With PET-MAD-S 1.6 (machine-learned potential), we obtain for Sb<sub>2</sub>AsTe [C2/m] (remark: doubtful) a shear modulus (Hill average) of 22.08 GPa, a Young's modulus (Hill average) of 59.01 GPa, a highest zone-centre vibration of the computed cell of 145.6 cm⁻¹, an energy relative to the R-3m order of 31.73 meV/atom, a Poisson's ratio (Hill average) of 0.336 and a longitudinal speed of sound in a polycrystal of 3.667 km/s.

Calculations on Co<sub>3</sub>Ni [P6<sub>3</sub>/mmc] with PBEsol+SOC yield a density of states within about 0.2 eV of the Fermi level of 0.689 states/eV per atom, a largest spin moment on one atom of 1.614 μB and a largest orbital moment on one atom, in size of 0.066 μB.

Calculations on CuAu-ordered GaP<sub>0.5</sub>As<sub>0.5</sub> [P-4m2] ((001) in-plane biaxial strain of -1%) with DFT-PBEsol yield a volume of 21.1 Å³/atom.

Calculations on Mg2Zn3Te2O3 [P1] with DFT-HSE06 yield an electron effective mass of 0.18 m_e.

Calculations on strontium hexafluorogermanate [Fm-3m] with DFT-PBEsol yield a bulk modulus of 55 GPa.

Calculations on ordered PbZr<sub>0.5</sub>Ti<sub>0.5</sub>O<sub>3</sub> [Fm-3m] with DFT-PBEsol (remark: doubtful) yield an electron effective mass of 0.71 m_e.

Calculations on V<sub>4</sub>CuAgGa<sub>2</sub> [Pm] with DFT-HSE06 yield a computed band gap of 0.00 eV.

Calculations on C<sub>6</sub>H<sub>2</sub>Cl<sub>2</sub>O<sub>4</sub> [P2<sub>1</sub>/c] (pressurized to 3 GPa) with DSH yield a computed smallest direct gap of 2.782 eV.